Computed values

- LaYCoAlO6 in Pc: r2SCAN average volume per atom 10.6 A^3/atom
- CaMg2MoO6 in R3, neutral O vacancy, O-rich: r2SCAN formation energy E_f 4.68 eV
- perovskite-type YRh₃B(110) surface in Pm3̄m: PBEsol surface formation energy 2.38 J/m2
- PtGe₂Te₂I₂Cl₂(0001) surface in P3̄m1: r2SCAN+D4 surface formation energy 0.09 J/m2
- NiNbO₄ in C2/m: r2SCAN average volume per atom 12.0 A^3/atom
- Sc3WRu4 in P4/mmm: r2SCAN average volume per atom 15.9 A^3/atom
- La₈Ni₂RuCu(010) surface in Pm: r2SCAN CH₄ adsorption energy ΔE_ads in the molecular state from r2SCAN -0.13 eV
- Ti₃Ag₂N₂ in R3̄m: r2SCAN crystal density 7.06 g/cm^3, signed distance to the hull of all other phases (positive above) 74 meV/atom, E_coh 5.32 eV/atom, N(EF) 0.67 per eV per atom
- LiRhCdSn in F4̄3m: r2SCAN+rVV10 crystal density 8.59 g/cm^3, signed distance to the hull of all other phases (positive above) 2 meV/atom, E_coh 3.48 eV/atom, N(EF) 0.36 per eV per atom
- Mn₂Ni₃Si in P6₃/mmc: r2SCAN largest atom-resolved magnetic moment 3.88 Bohr magnetons, magnetisation μ0M 0.00 T, magnitude of the spin polarization at the Fermi level 0.00 %, min(E_non-FM) − EFM -24 meV per magnetic atom
- Ca₃MgSb₂N₆ in C2/m: r2SCAN+rVV10 average volume per atom 12.5 A^3/atom
- ordered Hg₀.₂Zn₀.₈Te in R3m: r2SCAN+rVV10 calculated band gap Eg 0.89 eV
- URh₆Sn(113) surface in P4/mmm: r2SCAN workfunction 4.19 eV
- Nb₄Si₂S₈Cl₃F₃ in R3m: vdW-DF3-opt2 E_exf 8.8 meV/Å^2
- TlScW2O8 in P-3m1: HSE06 calculated band gap Eg 5.21 eV
- NaGaSi₂O₆ in Pbcn: r2SCAN crystal density 3.90 g/cm^3, signed distance to the hull of all other phases (positive above) 23 meV/atom, E_coh 5.70 eV/atom
- Ni₂Pt in C2/m: r2SCAN calculated band gap Eg 0.00 eV
- Ti₃₀WMo₆N₃₉ in P3̄1m, rich: N: r2SCAN surface energy of the most stable facet and termination in the N-rich limit 1.75 J/m2, electron work function for the energetically most favorable surface orientation and termination in the nitrogen-rich limit 7.13 eV
- ordered ZnTe₀.₂₅Se₀.₇₅(112̄0) surface in P3m1: r2SCAN+rVV10 ionisation energy 5.56 eV
- Sn4Sb3 in R-3m: r2SCAN+rVV10 average volume per atom 29.0 A^3/atom
- Ca2MgMoO6 in R3: r2SCAN net spin moment 0.00 Bohr magnetons per atom
- Ti₁₅Ga₅Sn₄ in Cmcm, Nᵢ: r2SCAN interstitial nitrogen binding energy 3.97 eV, ΔV_rel(N_i) -3.4 Å³, change in total magnetization of the cell upon insertion of one N atom 0.06 Bohr magnetons
- Ba₆Ga₁₀Al₂O₂₃(O₂) in C2: r2SCAN signed distance to the hull of all other phases (positive above) 30 meV/atom
- La₂Mo₃O₁₂ in C2/c, Tc_Mo: the study of a defect in HSE06 (with r2SCAN's lattice and size correction) HSE06 acceptor ionisation energy of the defect, measured from the top of the valence band 3.84 eV, HSE06 depth of the defect's deepest level from the nearer band edge 2.20 eV, dopant donor level below the CBM (HSE06) 2.20 eV